With LAK on r2SCAN geometries, we obtain for an O atom (bonded to 3 In and 1 Zn at 1.97 to 2.27 Å) in amorphous In-Zn oxide (In:Zn = 2:1) (defect-free, quenched sample 4) (remark: such values missed their lab check; a learned potential made the glass) a nuclear quadrupole coupling constant C_Q of ¹⁷O of -2.04 MHz. Calculations on the ligand transfer O* + BF3 → O-BF2* + F*, which hands F to a top Hf atom (originally bonded to 5 O) on adsorbate-free amorphous HfO2 (1.19 nm² cell) with r2SCAN+rVV10 (remark: not checked against measurements; one patch of a glass that a learned potential made) yield an energy change from the separated reactants to the product of -2.73 eV and an energy of reaction at the most stable site found, referenced to the separated reactants of -3.52 eV. With PBEsol, we obtain for randomly placed W atoms on Mo sites in Mo (space group Im-3m) (25.0 per 100 lattice sites) a closest W···W contact of 2.71 angstrom, a minimum interatomic distance r_min for W-Mo pairs of 2.70 angstrom and a closest Mo···Mo contact of 2.70 angstrom. With rev-vdW-DF2, we obtain for the reaction Hf(CH3)2Cp2(g) + 3 H2(g) + 2 SiH4(g) → HfSi2(s) + 9/2 C2H4(g) + 3 CH4(g) (remark: this method missed its lab check, putting depositions too far uphill) a reaction energy without zero-point or thermal corrections of -2.48 eV, a ΔG_rxn (200 °C, each gas at 1 bar) of -3.02 eV, a ΔG_rxn (300 °C, each gas at 1 bar) of -3.31 eV and a ΔG_rxn (400 °C, each gas at 1 bar) of -3.58 eV. With r²SCAN, we obtain for substitutional Al on Ni sites at the (111) twin boundary of MnP-type NiSi (substituting for Ni 0.9 Å from the boundary plane, one solute atom per 1.14 nm²) (remark: not checked against measurements) a segregation energy relative to a substitutional site in bulk NiSi (negative = favorable segregation) of -1.33 eV. With HSE06, we obtain for a defect pair of an O vacancy and an Al substitutional on Ti (V(O)–Al(Ti)) in tetragonal SrTiO3 (charge +2, spin 1/2, on the O site with 4 Sr and 2 Ti at a mean 2.49 Å, about C1 symmetry, nucleus: O with 2 Ti at 1.93 to 2.00 Å and 3 Sr at 2.60 to 2.81 Å, 2.89 Å from the atom with the most spin, mean of 2 alike) (remark: some of the distortion may be the host's own) a local p-channel spin population (PAW-sphere projection) of 0.021 electrons. Calculations on a Bi substitutional on Si (Bi(Si)) in cubic NiSi2 (space group Fm-3m, No. 225) with RPBE on r2SCAN geometries (remark: not checked against measurements) yield a Bi impurity formation energy, referenced to bulk Bi and bulk Si of 2.72 eV. Calculations on a surface Si atom (bonded to 3 Si, and to F of the adsorbate; 2.0 Å below the adsorbate-free surface's top heavy atom) beside reacted TaF5 (turned into ClF5Ta (with Cl from the slab, on Si)) on chlorine-passivated Si(100)-2×1 surface with a single Cl on every dimer atom (coverage 0.85 per nm²) with PBEsol ΔSCF on r2SCAN+rVV10 geometries (remark: its lab check passed, but had no case like this; other products may be lower) yield a BE(Si 2p3/2) relative to E_vac of the surface prior to adsorption (single-line experimental calibration) of 106.34 eV and a Si 2p3/2 core-level shift with respect to the substrate line of 1.33 eV. With CCSD(T) with a fixed core hole on r2SCAN+rVV10 geometries, we obtain for a Cl atom (bonded to Si; one of 3 alike) of gaseous trichlorosilane (SiHCl3) (isolated molecule) a chemical shift ΔEb of the chlorine 2p3/2 binding energy relative to chlorine bonded to hydrogen in HCl vapour of -0.71 eV. With r²SCAN, we obtain for dissolved Cd in tetragonal Ti2N (space group P4_2/mnm, No. 136) (rich limits set by the pure elements or spontaneous vacancies, ignoring other compounds) (remark: not checked against measurements) an activation energy for interstitial diffusion at equilibrium under Ti-rich conditions, referenced to the most stable site of 2.56 eV and an activation energy for interstitial diffusion at equilibrium under N-rich conditions, referenced to the most stable site of 4.76 eV. Calculations on an ordered monolayer of the sulfonic acid C6H6O3S (R-SO3H → RSO3* + ½ H2, R = phenyl) on bare Ir(111) surface (5.24 molecules per nm², 2 per cell) with BEEF-vdW on rev-vdW-DF2 geometries (remark: this kind of calculation missed its lab check; such changes were mostly too negative) yield a work function difference (coated minus uncoated) of -3.35 eV. Calculations on the surface reaction CH3OH* → CH2OH* + H* over Ru(10-15) at a chd coverage of 1.2 per nm² (1.69 nm² cell, chd: 1,3-cyclohexadiene) with harmonic transition-state theory on RPBE//rev-vdW-DF2 (remark: any barrier to entering the layer is left out) yield a log10(reaction probability per collision from the gas) at 300 °C, site blocking by the layer ignored of -10.0. With B3LYP-D4/C-PCM, we obtain for the second transition state in the aqueous cleavage of the In-O bond of In(OH)2(H2O)-OZn(OH)(H2O)2 (a cluster model of an oxide of In, Ga, Zn or Sn, such as IGZO or ITO) by HF (3 further explicit waters, etchant at 1 mol/L, a path on which the metal first binds the new group; at this point: In-O breaks) an In–O distance to the leaving group of 2.984 angstrom and an imag. freq. (abs. value) of 93 cm^-1. Calculations on In on Ga's site next to Li on Ga's site in β-Ga2O3 (space group C2/m) (charge -1, spin 1/2, on the Ga site with 4 O at a mean 1.84 Å and the Ga site with 6 O at a mean 2.00 Å, about C1 symmetry, nucleus: Ga with 6 O at 1.84 to 2.12 Å, 4.21 Å from the atom with the most spin) with PBEsol on HSE06 geometries yield a CQ(⁶⁹Ga) of -22.8 MHz and a spin-up minus spin-down electron count in the atom's Voronoi cell of 0.000 electrons. Calculations on a defect pair of substitutional S and substitutional Bi (S(Ge)–Bi(Ge)) in diamond-cubic Ge (at the measured lattice, charge 0, spin 1/2, about Cs symmetry, nucleus: Ge with 3 Ge at 2.43 to 2.45 Å and 1 Bi at 2.72 Å, 6.18 Å from the atom with the most spin) with HSE06 (remark: this charge is never the stable one; sensitive to the k-mesh; rough, as it's sensitive to the k-mesh; the isotropic part lacks core polarization) yield a ⁷³Ge isotropic HF parameter a of -26.5 MHz and a uniaxial part (A∥ − A_iso)/2 of the Ge-73 hyperfine tensor of -0.90 MHz. Calculations on a Zn atom (bonded to 5 O; 3.53 Å from the defect) at an O vacancy (charge +2; the missing O was bonded to 2 In and 1 Ga; nearest metals In at 2.0 Å, Ga at 2.1 Å, Ga at 2.5 Å, In at 2.7 Å and Ga at 3.3 Å) in a-InGaZnO4 obtained at a quenching rate of 3 K ps⁻¹ with r²SCAN (remark: not checked against measurements; a learned potential made the glass; without the cell's charged background, about 0.2 eV higher per unit of positive charge; with the core hole its sign may differ) yield an initial-state ΔBE(Zn 1s) vs. the Zn mean in the defect-free film of -0.11 eV and an initial-state Zn 1s core-level binding energy shift relative to the same atom in the defect-free structure of -0.02 eV. With r2SCAN on r2SCAN+rVV10 geometries, we obtain for the reaction Si-O + H2 → Si-H + H-O of one molecule with one Si-O bond in Al2SiO5 with an amorphous structure (at one 1.57 Å bond picked for a low transition state, with the attacked Si bonded to 4 O, and the leaving O to 1 Si and 1 Al at an angle of 121° to the bond) (remark: not checked against measurements; a learned potential made the glass; the search is unsure in glasses with a metal) a reactant complex energy with respect to the isolated molecule and the empty glass of 0.22 eV. With RPBE at r2SCAN's lattice, we obtain for a defect pair of a Zr substitutional on Si and a S substitutional on O (Zr(Si)–S(O)) in α-quartz SiO2 (charge +3, C1 symmetry) a length of the defect's S-O bond of 1.622 angstrom. With HSE06, we obtain for Ta on In's site in zinc-blende InP (space group F-43m) (in its lowest form at each charge) a change in defect formation energy at -1.5% volumetric strain under hydrostatic deformation, charge state 0 of -28 meV, a change in defect formation energy at +1.5% volumetric strain under hydrostatic deformation, charge state 0 of 28 meV, a formation energy relative to the unstrained crystal at -2% biaxial strain in the (001) plane, most stable orientation, defect charge 0 of -43 meV, a formation energy relative to the unstrained crystal at +2% biaxial strain in the (001) plane, most stable orientation, defect charge 0 of 30 meV, a formation energy at -1% strain under [110] uniaxial stress relative to the unstrained crystal, charge state 0, energetically most favourable orientation of -10 meV and a formation energy at +1% strain under [110] uniaxial stress relative to the unstrained crystal, charge state 0, energetically most favourable orientation of 8 meV. Calculations on an O atom (bonded to 1 In and 3 Ga at 1.81 to 2.28 Å) in amorphous phase of In-Ga-Zn-O with 2:3:1 cation stoichiometry (defect-free, quenched sample 8) with r2SCAN with semicore states (remark: such values missed their lab check; a learned potential made the glass) yield a nuclear quadrupole coupling constant C_Q of ¹⁷O of -2.17 MHz. With r2SCAN+rVV10, we obtain for the Mo(110)/wz-Al0.67Sc0.33N(0001)/Mo(110) heterostructure under short-circuit conditions (8 cation planes thick, ordered alloy with zigzag chains of the rarer cation, bcc Mo strained to fit the film, abrupt single-domain model, polarized from bottom to top, with one N vacancy in the layer of cation plane 7 from the bottom, one per 83 Å², neutral cell, planes counted from the interface that the polarization points away from) (remark: not checked against measurements) a defect-induced band shift in cation layer 7 with respect to the Fermi level of -0.38 eV and a defect-induced band shift in cation layer 8 with respect to the Fermi level of -0.11 eV. Calculations on an O atom (bonded to 2 In and 2 Zn at 1.90 to 2.18 Å) in amorphous oxide of In and Zn in the atomic ratio 1:2 (defect-free, quenched sample 7) with r2SCAN with semicore states (remark: such values missed their lab check; a learned potential made the glass) yield a nuclear quadrupole coupling constant C_Q of ¹⁷O of 1.54 MHz. With r2SCAN+rVV10//rev-vdW-DF2, we obtain for H2* + I* → HI* + H* on Ti5Si3 (0001), mixed Si–Ti terminated surface (remark: the same calculation in rev-vdW-DF2 missed its lab check; run without spin, with rev-vdW-DF2's change with spin added; the program warned about an electronic state; the barrier may be too low, as DFT didn't follow the whole path) an Ea relative to separately adsorbed reactants of 2.86 eV. With r2SCAN+rVV10, we obtain for the ligand transfer F* + TiCl4 → Cl* + TiFCl3, which hands Cl to a top Ga atom (originally bonded to 5 F) on amorphous-state GaF3 (1.39 nm² cell) (remark: one site of one small amorphous model; the saddle may be that of another motion) a Bader charge of the reacting F atom at the transition state of -0.72 e, a Bader charge of the reacting Ga atom at the transition state of 2.06 e, a Bader charge of the reacting Ti atom at the transition state of 2.15 e and a Bader charge of the reacting Cl atom at the transition state of -0.55 e. With HSE06 on r2SCAN geometries, we obtain for an O atom (bonded to 1 In and 3 Zn; 3.19 Å from the defect) at an O vacancy (charge 0; the missing O was bonded to 2 In and 2 Zn; nearest metals Zn at 1.8 Å, In at 2.2 Å, In at 2.2 Å, Zn at 2.4 Å and Zn at 3.1 Å) in amorphous In-Zn oxide (In:Zn = 1:3) (remark: such values missed their lab check; a learned potential made the glass; it may ionize in a larger cell; the sign means little, as η is near 1) a nuclear quadrupole coupling constant C_Q of ¹⁷O of -2.04 MHz. With optB88-vdW//rev-vdW-DF2, we obtain for conversion of Hf(N(CH3)2)3(NH3)* to Hf(N(CH3)2)3* + NH3* on the Hf/N-terminated (100) facet of HfN (remark: this method puts whole depositions too far uphill) an energy change of the surface reaction, each species adsorbed on its own of -0.55 eV. With HSE06 on r2SCAN geometries, we obtain for a Ga atom (bonded to 4 O; 3.55 Å from the defect) at an O vacancy (charge +2; the missing O was bonded to 3 Ga; nearest metals Ga at 1.9 Å, Ga at 2.1 Å, Ga at 2.4 Å, Ga at 3.3 Å and Ga at 3.3 Å) in amorphous phase of In-Ga-Zn-O with 1:3:2 cation stoichiometry (remark: such values missed their lab check; a learned potential made the glass; includes a lasting rearrangement of the glass) a C_Q (e²qQ/h) of ⁷¹Ga of 21.5 MHz. Calculations on Ho-doped tetragonal (P42/nmc) Hf0.5Zr0.5O2 with Ho on 18.8% of cation sites and compensating vacancies on 4.69% of O sites (stress-free, one quasi-random Hf13Zr13Ho6O61 cell) with r²SCAN (remark: not checked against measurements; the tetragonal cell is distorted, and is tetragonal only on average; nearer to cubic than to tetragonal) yield a shortest edge length of the pseudo-cubic unit cell of 5.139 angstrom, an intermediate axis length of the pseudocubic unit cell of 5.149 angstrom and a max(apc, bpc, cpc) of 5.150 angstrom. With HSE06, we obtain for cation–anion codoped Pca2₁ Hf0.5Zr0.5O2 (Al on 6.25% of cation sites, H on 3.12% of anion sites) (stress-free, one quasi-random Hf15Zr15Al2O62H2 cell) (remark: not checked against measurements) a direction-averaged optical permittivity of 4.50. With RPBE//rev-vdW-DF2, we obtain for CH3O on Rh(211) with 1.7 preadsorbed MeCp ligands per nm² (1.78 nm² cell) (remark: the same calculation in rev-vdW-DF2 missed its lab check on clean surfaces; the layer has a lower arrangement that the search missed) a ΔEf (vs. CH4(g), H2O(g), H2(g)) of 1.24 eV. Calculations on an In atom (bonded to 5 O; 2.75 Å from the defect) at interstitial H (charge +1; as a hydroxyl; nearest metals Ga at 2.3 Å, Ga at 2.5 Å, In at 2.7 Å, In at 2.8 Å and Ga at 3.3 Å) in amorphous oxide of In and Ga in the atomic ratio 1:1 with r²SCAN (remark: not checked against measurements; a learned potential made the glass; includes a lasting rearrangement of the glass; without the cell's charged background, about 0.2 eV higher per unit of positive charge; with the core hole its sign may differ) yield an initial-state ΔBE(In 1s) vs. the In mean in the defect-free film of 0.29 eV and an initial-state In 1s core-level binding energy shift relative to the same atom in the defect-free structure of 0.11 eV. Calculations on the activated complex [Zr(N(CH3)2)4·SiH4]‡ of the gas-phase silylation to Zr(N(CH3)2)3(SiH3) + HN(CH3)2 (singlet path) with ωB97X-D3(BJ) yield a breaking Zr–N bond length of 2.20 angstrom, a MBO(Zr–N) for the breaking bond of 0.50, a breaking H–Si bond length of 1.85 angstrom, a MBO(H–Si) for the breaking bond of 0.53, a r(Zr–Si) for the bond being formed of 3.04 angstrom and a Mayer bond order between the bond-forming Zr and Si atoms of 0.40.